Computed values

- Hf(NEt2)4 adsorbed on Mo(110), with half a layer of O in threefold hollows (2×1), coverage 0.55 per nm², reacted: split into HfC12H30N3 (on O) and C4H10N (on Mo), 1 Hf-N bond opened: vdW-DF2 (remark: not checked against measurements; the product may have another structure in this method; other products may be lower) reactive adsorption energy E$_{ads}$ vs. gas-phase adsorbate (more negative = stronger binding) -1.84 eV
- exchange reaction TiBr$_{4}$(g) + Zn(C$_{2}$H$_{5}$)$_{2}$(g) → Ti(C$_{2}$H$_{5}$)Br$_{3}$(g) + Zn(C$_{2}$H$_{5}$)Br(g): PW6B95-D3(BJ)//ωB97X-D3(BJ) (remark: not checked against measurements) 298 K reaction enthalpy -30.8 kJ/mol
- clean β-Si$_{3}$N$_{4}$(0001) surface, band of the antisymmetric deformation of CH3 bonded to N (mixed with the scissor of CH2 bonded to C and N; antisymmetric deformation of CH3 bonded to C; the higher in wavenumber of 2 such; 7 modes per cell) at the reacting site after the step Hf(NEtMe)4 → Hf(NEtMe)3* + NEtMe*, cell area 1.5 nm²: r2SCAN+rVV10 (remark: not checked against measurements; the product may have lower forms) integrated IR absorption intensity per cell, polarised along the surface normal 24 km/mol
- pair of neutral B and Sn atoms in vacuum, lab energies for B on stationary Sn, classical scattering off the repulsive wall of the lowest electronic state found: scalar-relativistic r2SCAN (remark: not checked against measurements) S$_{n}$(E = 109 eV) 43.8 eV Å², S$_{n}$(E = 327 eV) 73.5 eV Å², S$_{n}$(E = 1091 eV) 114 eV Å², S$_{n}$(E = 3273 eV) 145 eV Å²
- TiSi [Pnma], N bound to the Ti vacancy, N coordinated by 2 Si and 3 Ti, vacancy formation energy included, N from NH$_{3}$ releasing H$_{2}$, removed Ti referenced to elemental Ti: r2SCAN meta-GGA (remark: not checked against measurements) solution energy without ZPE correction 4.28 eV, E$_{sol}$ (with ZPE) 3.84 eV
- O vacancy in a stack of amorphous HfO2 and amorphous SiO2 between TiN(001) electrodes with 1.7 more O per nm², distance 2.0 Å to the electrode's outermost atomic plane, interface 2 with amorphous SiO$_{2}$, bonds to 1 Si + 1 Ti, 8.6×10¹³ cm⁻²: DFT (PBEsol) (remark: one site in one model; only its sign was checked against measurements) change in the barrier to electrons at the gate electrode (positive when the effective work function goes up) 0.19 eV
- adsorbate-free Cu (111) facet, surface Cu atom (bonded to H and 9 Cu, and to Si of the adsorbate; 0.1 Å above the adsorbate-free surface's top heavy atom; one of 2 alike) beside intact adsorbed SiH3Cl, adsorption density 1.14 nm⁻²: r2SCAN+rVV10 (remark: at best metastable, as a reacted form is lower) copper–hydrogen bond length 1.61 Å, smallest bond length d(Cu–Cu) 2.49 Å, length of the longest copper–copper bond 2.60 Å, surface–adsorbate Cu–Si bond length 2.30 Å
- second TS in the Ti-O bond-breaking reaction of the TiO$_{2}$ model cluster Ti(OH)$_{2}$F-OTi(OH)$_{3}$ with HF$_{2}$⁻(aq), 3 further explicit waters, etchant at 1 mol/L, a path on which the metal first binds the new group; at this point: Ti-F forms: ωB97M-V/SMD//B3LYP-D4 WBI of the Ti–O bond to the leaving group 0.92, IAO partial charge of the central Ti 1.56 e, IAO-derived partial atomic charge on the O being displaced -0.76 e, Wiberg bond order (WBO) of the forming titanium–fluorine bond 0.04
- Ir, diffusion of interstitial helium, path: the lowest for long-range travel: RPBE (remark: the same calculation in PBEsol missed its lab check) lowest principal component of the activation elastic dipole tensor, transition state minus the orientation average of the ground state (positive if the crystal expands) -8.8 eV, middle principal value of the elastic dipole difference between the transition state and the orientational average of the ground state, positive for expansion -0.1 eV, max. principal value of the migration dipole tensor, transition state minus orientational average of the ground state (> 0 for expansion) 13.2 eV
- Mo(CH3NCH2)(N(CH3)2)3 adsorbed on Si-terminated Mo3Si(110): optB88-vdW//rev-vdW-DF2 (remark: the same calculation in rev-vdW-DF2 missed its lab check) E$_{form}$ using solid Mo and CH$_{4}$, NH$_{3}$ and H$_{2}$ gases as references 5.90 eV
- interstitial H in amorphous Ga-Zn oxide (Ga:Zn = 1:1), 162-atom sample no. 8, Fermi level at the conduction band minimum, against ½H2: DD-PBE0 (remark: a learned potential made the glass; not checked against measurements) E$_{f}$ at the most stable site (q = +1) -0.04 eV, minimum E$_{form}$ over sites (q = -1, non-hydride structures omitted at q = -1) -0.11 eV, formation energy at the energetically preferred site for a hydroxyl beside a pair of trapped electrons, net charge -1 0.11 eV
- H_i near the a-HfO$_{2}$/a-InGaZn$_{4}$O$_{7}$ interface, distance to interface 2 = 6.4 Å, in a-InGaZn$_{4}$O$_{7}$, CN(O) = 1 at q = +1, CN(Ga) = 1 at q = -1, E$_{F}$ - E$_{VBM}$(a-InGaZn$_{4}$O$_{7}$) = 0, μ referenced to H$_{2}$ molecules: HSE06 hybrid DFT (remark: one site in one model; not checked against measurements) formation energy (q = +1) -2.89 eV, formation energy (q = 0) 2.63 eV, formation energy (q = -1) 4.25 eV